DFT results

According to r2SCAN+rVV10, ZnCr2O2Cl4 in C2/m (remark: the magnetic order is undecided) has a net spin moment of 0.67 μB per atom. According to r2SCAN+rVV10, triclinic RbTl₂SbF₆ in P1, no. 1 has a volume of 19.9 Å³/atom.